Computed values

- BiSbSe2Te (space group R3m): PET-OMat-S+D3(BJ) (machine-learned potential) second-order elastic constant C44 24.91 GPa, VRH Poisson's ratio 0.271
- NiPd2CoFe4 (space group P4mm): PET-OMat-S (machine-learned potential) second-order elastic constant C44 98.90 GPa, VRH Poisson's ratio 0.298, polycrystalline longitudinal sound velocity 5.050 km s⁻¹, transverse wave speed c_T in a polycrystalline solid 2.711 km s⁻¹, Debye temperature from elastic constants 387.2 K
- AlNi2Hf2Sb (space group I-42d): DFT (PBEsol) second-order elastic constant C44 79.90 GPa, VRH Poisson's ratio 0.250, polycrystalline longitudinal sound velocity 5.081 km s⁻¹, transverse wave speed c_T in a polycrystalline solid 2.934 km s⁻¹, Debye temperature from elastic constants 373.1 K
- Ag2Ba2AsSb (space group P-6m2): DFT (PBEsol) second-order elastic constant C44 27.37 GPa, VRH Poisson's ratio 0.248, polycrystalline longitudinal sound velocity 3.615 km s⁻¹, transverse wave speed c_T in a polycrystalline solid 2.093 km s⁻¹, Debye temperature from elastic constants 226.2 K
- PdPtTe3S (space group P3m1): rVV10 second-order elastic constant C44 19.31 GPa, VRH Poisson's ratio 0.313
- Co2Ru5 (space group R-3m): PET-OMat-S (machine-learned potential) second-order elastic constant C44 117.5 GPa, VRH Poisson's ratio 0.268, polycrystalline longitudinal sound velocity 6.204 km s⁻¹, transverse wave speed c_T in a polycrystalline solid 3.494 km s⁻¹, Debye temperature from elastic constants 490.4 K
- Ni2AuIn (space group P6mm): PET-OMat-S (machine-learned potential) second-order elastic constant C44 36.45 GPa, VRH Poisson's ratio 0.343, polycrystalline longitudinal sound velocity 3.873 km s⁻¹, transverse wave speed c_T in a polycrystalline solid 1.895 km s⁻¹, Debye temperature from elastic constants 248.0 K
- Al3CuCo (space group R3m): EAM (force field) second-order elastic constant C44 33.73 GPa, VRH Poisson's ratio 0.322, polycrystalline longitudinal sound velocity 5.308 km s⁻¹, transverse wave speed c_T in a polycrystalline solid 2.721 km s⁻¹, Debye temperature from elastic constants 371.3 K
- Ca2LaY (space group P4mm): PET-OMat-S (machine-learned potential) second-order elastic constant C44 14.97 GPa, VRH Poisson's ratio 0.290, polycrystalline longitudinal sound velocity 3.286 km s⁻¹, transverse wave speed c_T in a polycrystalline solid 1.786 km s⁻¹, Debye temperature from elastic constants 176.1 K
- La3CrO (space group Pm-3m): DFT (PBEsol) second-order elastic constant C44 20.35 GPa, maximum local spin moment 3.609 μB, VRH Poisson's ratio 0.331, polycrystalline longitudinal sound velocity 3.876 km s⁻¹, transverse wave speed c_T in a polycrystalline solid 1.948 km s⁻¹, Debye temperature from elastic constants 224.0 K
- Hf4GeSi (space group I422): PET-OMat-S (machine-learned potential) second-order elastic constant C44 108.5 GPa, VRH Poisson's ratio 0.226, polycrystalline longitudinal sound velocity 4.622 km s⁻¹, transverse wave speed c_T in a polycrystalline solid 2.749 km s⁻¹, Debye temperature from elastic constants 339.1 K
- RhRu4Ti5 (space group P4/mmm): PET-OMAD-S (machine-learned potential) second-order elastic constant C44 82.21 GPa, VRH Poisson's ratio 0.304, polycrystalline longitudinal sound velocity 6.099 km s⁻¹, transverse wave speed c_T in a polycrystalline solid 3.239 km s⁻¹, Debye temperature from elastic constants 445.2 K
- InCdAsS (space group R3m): DFT (PBEsol) second-order elastic constant C44 18.92 GPa, VRH Poisson's ratio 0.328, polycrystalline longitudinal sound velocity 4.077 km s⁻¹, transverse wave speed c_T in a polycrystalline solid 2.061 km s⁻¹, Debye temperature from elastic constants 230.7 K
- Rh3Ru (space group P4/mmm): SevenNet-0 (machine-learned potential) second-order elastic constant C44 76.96 GPa, VRH Poisson's ratio 0.397, polycrystalline longitudinal sound velocity 5.226 km s⁻¹, transverse wave speed c_T in a polycrystalline solid 2.158 km s⁻¹, Debye temperature from elastic constants 300.2 K [observed: Rh0.75Ru0.25 (alloy, Fm-3m): Debye temperature = 396.9 K (calorimetric, from 1.4 to 4.2 K data, low-temperature specific heat)]
- Al2SiS (space group I-42d): HSE06 hybrid DFT second-order elastic constant C44 48.34 GPa, VRH Poisson's ratio 0.273, polycrystalline longitudinal sound velocity 7.459 km s⁻¹, transverse wave speed c_T in a polycrystalline solid 4.165 km s⁻¹, Debye temperature from elastic constants 496.0 K
- Fe2ZrBa3O9 (space group P-3m1): PET-OMat-S (machine-learned potential) second-order elastic constant C44 65.76 GPa, VRH Poisson's ratio 0.249
- Pd5AgSn3 (space group P63/mcm): MACE-MPA-0 (machine-learned potential) second-order elastic constant C44 15.14 GPa, VRH Poisson's ratio 0.398, polycrystalline longitudinal sound velocity 3.758 km s⁻¹, transverse wave speed c_T in a polycrystalline solid 1.550 km s⁻¹, Debye temperature from elastic constants 200.2 K
- Rh3NiAl6 (space group P3m1): PET-OMat-S (machine-learned potential) second-order elastic constant C44 56.91 GPa, VRH Poisson's ratio 0.319, polycrystalline longitudinal sound velocity 6.117 km s⁻¹, transverse wave speed c_T in a polycrystalline solid 3.156 km s⁻¹, Debye temperature from elastic constants 424.7 K
- Pt6FeV2 (space group P-62m): SevenNet-0 (machine-learned potential) (remark: not the ground state) second-order elastic constant C44 25.34 GPa, VRH Poisson's ratio 0.407, polycrystalline longitudinal sound velocity 4.091 km s⁻¹, transverse wave speed c_T in a polycrystalline solid 1.618 km s⁻¹, Debye temperature from elastic constants 223.3 K
- Bi2NiZr4 (space group I4/mcm): MACE-MPA-0 (machine-learned potential) second-order elastic constant C44 32.82 GPa, VRH Poisson's ratio 0.286, polycrystalline longitudinal sound velocity 3.638 km s⁻¹, transverse wave speed c_T in a polycrystalline solid 1.990 km s⁻¹, Debye temperature from elastic constants 231.6 K
- Al2In2AsSb3 (space group P3m1): DFT (PBEsol) second-order elastic constant C44 19.97 GPa, VRH Poisson's ratio 0.293, hardness (Vickers, empirical estimate) 3.667 GPa, polycrystalline longitudinal sound velocity 4.090 km s⁻¹, transverse wave speed c_T in a polycrystalline solid 2.212 km s⁻¹, Debye temperature from elastic constants 235.8 K
- Fe4CoGa2 (space group R-3m): PET-OMat-S (machine-learned potential) second-order elastic constant C44 59.40 GPa, VRH Poisson's ratio 0.300, polycrystalline longitudinal sound velocity 5.266 km s⁻¹, transverse wave speed c_T in a polycrystalline solid 2.816 km s⁻¹, Debye temperature from elastic constants 409.6 K
- HfMgN2 (space group R-3m): r2SCAN meta-GGA second-order elastic constant C44 109.6 GPa, VRH Poisson's ratio 0.207, polycrystalline longitudinal sound velocity 6.807 km s⁻¹, transverse wave speed c_T in a polycrystalline solid 4.136 km s⁻¹, Debye temperature from elastic constants 609.5 K
- NiSiP2 (space group P3m1): PET-OMat-S (machine-learned potential) second-order elastic constant C44 36.70 GPa, VRH Poisson's ratio 0.327, polycrystalline longitudinal sound velocity 6.553 km s⁻¹, transverse wave speed c_T in a polycrystalline solid 3.323 km s⁻¹, Debye temperature from elastic constants 431.7 K
- AgPt3La2Si4 (space group P-4m2): PET-OMat-S (machine-learned potential) second-order elastic constant C44 67.22 GPa, VRH Poisson's ratio 0.319
- AlFe2 (space group I41/amd): PET-OMat-S (machine-learned potential) (remark: doubtful: the cell is unstable against strain in DFT) second-order elastic constant C44 103.6 GPa, VRH Poisson's ratio 0.367
- SnGeSi4 (space group I-4m2): PET-OMat-S (machine-learned potential) second-order elastic constant C44 55.91 GPa, VRH Poisson's ratio 0.233, hardness (Vickers, empirical estimate) 6.868 GPa, polycrystalline longitudinal sound velocity 6.002 km s⁻¹, transverse wave speed c_T in a polycrystalline solid 3.542 km s⁻¹, Debye temperature from elastic constants 409.8 K
- Rb2AsOF5 (space group I4mm): SevenNet-l3i5 (machine-learned potential) second-order elastic constant C44 6.60 GPa, VRH Poisson's ratio 0.301, polycrystalline longitudinal sound velocity 2.552 km s⁻¹, transverse wave speed c_T in a polycrystalline solid 1.363 km s⁻¹, Debye temperature from elastic constants 169.8 K
- Mo8Ti (space group I4/mmm): EAM (force field) second-order elastic constant C44 109.3 GPa, VRH Poisson's ratio 0.295, polycrystalline longitudinal sound velocity 6.396 km s⁻¹, transverse wave speed c_T in a polycrystalline solid 3.446 km s⁻¹, Debye temperature from elastic constants 456.6 K
- Co12HfTiSi8 (space group P-6m2): PET-OMat-S (machine-learned potential) second-order elastic constant C44 129.9 GPa, highest Gamma-point phonon wavenumber of the calculated cell 457.1 cm-1, VRH Poisson's ratio 0.279, polycrystalline longitudinal sound velocity 6.864 km s⁻¹, transverse wave speed c_T in a polycrystalline solid 3.803 km s⁻¹, Debye temperature from elastic constants 554.4 K
- MnMgSi (space group P4/nmm): r2SCAN meta-GGA (remark: doubtful) second-order elastic constant C44 52.89 GPa, VRH Poisson's ratio 0.188, polycrystalline longitudinal sound velocity 6.372 km s⁻¹, transverse wave speed c_T in a polycrystalline solid 3.948 km s⁻¹, Debye temperature from elastic constants 516.4 K
- AgLiCs2Br3Cl (space group P4mm): DFT (PBEsol) second-order elastic constant C44 3.79 GPa, highest Gamma-point phonon wavenumber of the calculated cell 385.0 cm-1, median photon energy hν for optical transitions 7.999 eV, VRH Poisson's ratio 0.361